Calculated properties

Calculations on the (110) AlTa$_{2}$W surface [P4/mmm] (9.4 Å film) with GGA-PBEsol yield a surface formation energy of 2.36 J/m2. With MS-PBEl, we obtain for Ni$_{3}$Si$_{4}$ [C2/m] a DOS near E$_{F}$ (about ±0.4 eV) of 0.309 states/eV per atom.